DFT results

Y-doped polar orthorhombic Hf0.5Zr0.5O2 (Pca2₁) with Y on 6.25% of cation sites and charge-compensating vacancies on 1.56% of O sites, (111) film, εxx = εyy = +3%, single SQS cell (Hf15Zr15Y2O63), lowest unconstrained switching pathway found, 32 f.u. switched by r²SCAN+rVV10 (remark: not checked against measurements) → polarization switching barrier 5.4 meV per formula unit
wurtzite GaN with Y on 8.33% of the cation sites, (0001) film at -1% biaxial strain, one quasi-random Ga44Y4N48 cell, uniform polarization reversal through the layered hexagonal structure by r²SCAN+rVV10 (remark: not checked against measurements) → polarization switching barrier 555.1 meV per formula unit, energy of the switched state relative to the initial state, with the dopant sites unchanged 0.4 meV per formula unit
ZrO2 in space group Pca2₁ (No. 29), -1% biaxially strained (111) film, homogeneous polarization reversal along the T-phase path by r²SCAN+rVV10 (remark: not checked against measurements) → polarization switching barrier 41.5 meV per formula unit, Ps = ΔP/2 along the c axis 56.0 μC/cm², out-of-plane spontaneous polarization 33.0 μC/cm²
HfO2 in space group Pca2₁ (No. 29), (011) film at -1% in-plane biaxial strain, single-domain switching, polar and nonpolar (spacer) layers trading places by r²SCAN+rVV10 (remark: not checked against measurements) → polarization switching barrier 83.1 meV per formula unit, Ps = ΔP/2 along the c axis 56.1 μC/cm², out-of-plane spontaneous polarization 40.0 μC/cm²
polar orthorhombic (Pca21) ZrO2 with Sc on 6.25% of the cation sites and compensating vacancies on 1.56% of the O sites, (001) film at -3% biaxial strain, one quasi-random Zr30Sc2O63 cell, uniform polarization reversal with oxygen crossing the cation planes, through Pbcm by LDA (remark: not checked against measurements) → polarization switching barrier 99.9 meV per formula unit, energy of the switched state relative to the initial state, with the dopant sites unchanged 1.4 meV per formula unit, Ps = ΔP/2 along the c axis 66.6 μC/cm²
polar o-phase HfO2 (Pca2_1) doped with Ca on 3.12% of cation sites, with 1.56% of the O sites vacant for charge compensation and a further 1.56% vacant uncompensated, stress-free, one Hf31CaO62 SQS, homogeneous ferroelectric reversal, oxygen shifting across the cation planes via the Pbcm phase by r²SCAN (remark: not checked against measurements) → polarization switching barrier 176.6 meV per formula unit, energy of the switched state relative to the initial state, with the dopant sites unchanged 8.8 meV per formula unit, Ps = ΔP/2 along the c axis 67.7 μC/cm²
wurtzite AlN with Zn on 25% of the cation sites and W on 8.33% of the cation sites, stress-free, one quasi-random Al32Zn12W4N48 cell, uniform polarization reversal through the layered hexagonal structure by PBEsol (remark: not checked against measurements; an electronic state is unsure; a structure has almost no gap, so the k-mesh may be too coarse) → polarization switching barrier 177.3 meV per formula unit, energy of the switched state relative to the initial state, with the dopant sites unchanged 18.3 meV per formula unit
wurtzite Al0.67Sc0.33N with Y on 8.33% of the cation sites, (0001) film at 0% biaxial strain, one quasi-random Al28Sc16Y4N48 cell, uniform polarization reversal through the layered hexagonal structure by HSE06 on r²SCAN+rVV10 geometries (remark: not checked against measurements) → polarization switching barrier 220.3 meV per formula unit
Hf0.5Zr0.5O2 in space group Pca2₁ (No. 29), zero pressure, single Hf16Zr16O64 SQS realization, lowest switching path found with all atoms free to move independently, 32 f.u. by PBEsol (remark: not checked against measurements) → polarization switching barrier 56.3 meV per formula unit
wurtzite Al0.75Sc0.25N containing 16.7 at.% lanthanum relative to total cations, (0001) film, εxx = εyy = 0%, single SQS cell (Al28Sc12La8N48), lowest unconstrained switching pathway found, 48 f.u. switched by r²SCAN (remark: not checked against measurements) → polarization switching barrier 23.2 meV per formula unit
Pca2₁ ZrO2 with In on 6.25% and Nb on 6.25% of the cation sites, zero pressure, single Zr28In2Nb2O64 SQS realization, lowest switching path found with all atoms free to move independently, 32 f.u. by PBEsol (remark: not checked against measurements; its saddle is one of uniform reversal) → polarization switching barrier 35.8 meV per formula unit
polar orthorhombic (Pca21) HfO2 with Sr on 3.12% of the cation sites and compensating vacancies on 1.56% of the O sites, (001) film at 0% biaxial strain, one quasi-random Hf31SrO63 cell, uniform polarization reversal with the polar and spacer layers swapping roles by HSE06 on r²SCAN+rVV10 geometries (remark: not checked against measurements; the band's highest image may be no saddle) → polarization switching barrier 70.2 meV per formula unit
polar orthorhombic Hf0.5Zr0.5O2 with Ce substituting for 9.38% of the cations, stress-free, one Zr15Hf14Ce3O64 SQS, homogeneous ferroelectric reversal along the tetragonal-mediated path by r²SCAN+rVV10 (remark: not checked against measurements) → polarization switching barrier 43.0 meV per formula unit, energy of the switched state relative to the initial state, with the dopant sites unchanged 2.9 meV per formula unit, Ps = ΔP/2 along the c axis 50.0 μC/cm²
Pca2₁ HfO2 with La on 6.25% and Mo on 3.12% of the cation sites, zero external stress, one special quasi-random Hf29La2MoO64 cell, domain-wall-free switching with interchange of the spacer and polar layers by PBEsol (remark: not checked against measurements; another path to the same state is lower) → polarization switching barrier 73.4 meV per formula unit
polar orthorhombic Hf0.5Zr0.5O2 with Ti substituting for 18.8% of the cations, zero pressure, single Hf13Zr13Ti6O64 SQS realization, lowest switching path found with all atoms free to move independently, 32 f.u. by PBEsol (remark: not checked against measurements) → polarization switching barrier 25.2 meV per formula unit
polar orthorhombic (Pca21) ZrO2 with Sc on 12.5% of the cation sites and compensating vacancies on 3.12% of the O sites, stress-free, one quasi-random Zr28Sc4O62 cell, lowest unconstrained path found for polarization reversal in 32 formula units by r²SCAN+rVV10 (remark: not checked against measurements; the polar phase is strongly distorted) → polarization switching barrier 8.4 meV per formula unit
wurtzite Al0.67Sc0.33N containing 8.33 at.% boron relative to total cations, (0001) film, εxx = εyy = -2%, single SQS cell (Al28Sc16B4N48), lowest unconstrained switching pathway found, 48 f.u. switched by r²SCAN+rVV10 (remark: not checked against measurements) → polarization switching barrier 49.9 meV per formula unit
Mg-Zr co-doped wurtzite AlN with 25% Mg and 25% Zr on the cation sites, no applied stress, one quasirandom Al24Mg12Zr12N48 supercell, single-domain homogeneous reversal by way of the h-BN-type structure by r²SCAN (remark: not checked against measurements) → polarization switching barrier 54.5 meV per formula unit, energy of the switched state relative to the initial state, with the dopant sites unchanged -2.3 meV per formula unit, Ps = ΔP/2 along the c axis 100.4 μC/cm²
orthorhombic Pca2_1 HfO2 doped with Sn on 6.25% of the cation sites, with uncompensated vacancies on 1.56% of the O sites, zero external stress, one special quasi-random Hf30Sn2O63 cell, domain-wall-free switching with interchange of the spacer and polar layers by LDA (remark: not checked against measurements) → polarization switching barrier 119.6 meV per formula unit, energy of the switched state relative to the initial state, with the dopant sites unchanged 20.5 meV per formula unit, Ps = ΔP/2 along the c axis 53.8 μC/cm²
wurtzite GaN with Sc on 25% of the cation sites, with the dopants filling whole columns along c, stress-free, Ga36Sc12N48 cell, uniform polarization reversal through the layered hexagonal structure by LDA (remark: not checked against measurements) → polarization switching barrier 262.0 meV per formula unit, energy of the switched state relative to the initial state, with the dopant sites unchanged -0.1 meV per formula unit
polar orthorhombic ZrO2 with Ce substituting for 6.25% of the cations, (001) film with εxx = εyy = 0% in the film plane, one Zr30Ce2O64 SQS supercell, homogeneous reversal, former spacer layers carrying the polarization afterwards and former polar layers acting as spacers by r²SCAN+rVV10 (remark: not checked against measurements) → polarization switching barrier 33.6 meV per formula unit, energy of the switched state relative to the initial state, with the dopant sites unchanged 0.0 meV per formula unit, Ps = ΔP/2 along the c axis 50.8 μC/cm²
Y-doped polar orthorhombic ZrO2 (Pca2₁) with Y on 6.25% of cation sites and charge-compensating vacancies on 1.56% of O sites, uniform cation-plane-crossing switching path through Pbcm (oxygen crosses), (001) film, ε_biax = +1%, one quasirandom Zr30Y2O63 cell by r²SCAN (remark: not checked against measurements) → polarization switching barrier 151.9 meV per formula unit, energy of the switched state relative to the initial state, with the dopant sites unchanged 2.9 meV per formula unit, Ps = ΔP/2 along the c axis 69.3 μC/cm²
polar orthorhombic (Pca21) HfO2 with Al on 6.25% of the cation sites and compensating vacancies on 1.56% of the O sites, stress-free, one quasi-random Hf30Al2O63 cell, uniform polarization reversal with oxygen crossing the cation planes, through Pbcm by r²SCAN+rVV10 (remark: not checked against measurements) → polarization switching barrier 154.6 meV per formula unit, energy of the switched state relative to the initial state, with the dopant sites unchanged 13.9 meV per formula unit, Ps = ΔP/2 along the c axis 72.4 μC/cm²
Ca-Si co-doped wurtzite AlN with 8.33% Ca and 8.33% Si on the cation sites, (0001) thin film, in-plane biaxial strain +1%, one Al40Ca4Si4N48 quasirandom supercell, homogeneous ferroelectric switching along the path through the planar h-BN-like configuration by PBEsol (remark: not checked against measurements) → polarization switching barrier 345.5 meV per formula unit, energy of the switched state relative to the initial state, with the dopant sites unchanged 2.3 meV per formula unit, Ps = ΔP/2 along the c axis 126.8 μC/cm²
polar orthorhombic (Pca21) Hf0.5Zr0.5O2 with Al on 6.25% of the cation sites and compensating vacancies on 1.56% of the O sites, (111) film at +1% biaxial strain, one quasi-random Hf15Zr15Al2O63 cell, uniform polarization reversal with oxygen crossing the cation planes, through Pbcm by PBEsol (remark: not checked against measurements) → polarization switching barrier 151.2 meV per formula unit, energy of the switched state relative to the initial state, with the dopant sites unchanged 13.7 meV per formula unit, Ps = ΔP/2 along the c axis 73.1 μC/cm²
Mg-doped polar orthorhombic HfO2 (Pca2₁) with Mg on 3.12% of cation sites and charge-compensating vacancies on 1.56% of O sites, (001) film, εxx = εyy = -2%, single SQS cell (Hf31MgO63), lowest unconstrained switching pathway found, 32 f.u. switched by r²SCAN (remark: not checked against measurements; the path passes a structure below both polar states) → polarization switching barrier 30.0 meV per formula unit
Pb-doped polar orthorhombic HfO2 (Pca2₁) with Pb on 9.38% of cation sites and charge-compensating vacancies on 4.69% of O sites, stress-free, one Hf29Pb3O61 SQS, homogeneous ferroelectric reversal, oxygen shifting across the cation planes via the Pbcm phase by r²SCAN (remark: not checked against measurements) → polarization switching barrier 140.1 meV per formula unit, energy of the switched state relative to the initial state, with the dopant sites unchanged 1.2 meV per formula unit, Ps = ΔP/2 along the c axis 64.9 μC/cm²
polar orthorhombic (Pca21) HfO2 with Si on 6.25% of the cation sites, (111) film at +1% biaxial strain, one quasi-random Hf30Si2O64 cell, lowest unconstrained path found for polarization reversal in 32 formula units by HSE06 on r²SCAN+rVV10 geometries (remark: not checked against measurements; the path passes a structure below both polar states; the saddle is unconfirmed) → polarization switching barrier 12.5 meV per formula unit
wurtzite AlN with Gd on 8.33% of the cation sites, (0001) film at +1% biaxial strain, one quasi-random Al44Gd4N48 cell, uniform polarization reversal through the layered hexagonal structure by LDA (remark: not checked against measurements) → polarization switching barrier 320.1 meV per formula unit, energy of the switched state relative to the initial state, with the dopant sites unchanged 0.6 meV per formula unit
Ca-doped polar orthorhombic HfO2 (Pca2₁) with Ca on 3.12% of cation sites and charge-compensating vacancies on 1.56% of O sites, (111)-oriented film at +2% epitaxial strain, biaxial, one Hf31CaO63 special quasirandom structure, uniform switching through the t-phase by PBEsol (remark: not checked against measurements; the tetragonal structure is no minimum here, so the path may pass by others) → polarization switching barrier 45.0 meV per formula unit, energy of the switched state relative to the initial state, with the dopant sites unchanged 9.2 meV per formula unit, Ps = ΔP/2 along the c axis 45.0 μC/cm²
charge-compensated W-doped polar orthorhombic HfO2 (Pca2_1) with W on 12.5% and vacancies on 6.25% of the cation sites, zero external stress, one special quasi-random Hf26W4O64 cell, domain-wall-free switching with interchange of the spacer and polar layers by r²SCAN+rVV10 (remark: not checked against measurements) → polarization switching barrier 32.5 meV per formula unit, energy of the switched state relative to the initial state, with the dopant sites unchanged 4.7 meV per formula unit, Ps = ΔP/2 along the c axis 43.1 μC/cm²
wurtzite Al0.67Sc0.33N containing 2.08 at.% lutetium relative to total cations, zero pressure, single Al31Sc16LuN48 SQS realization, lowest switching path found with all atoms free to move independently, 48 f.u. by PBEsol (remark: not checked against measurements) → polarization switching barrier 59.3 meV per formula unit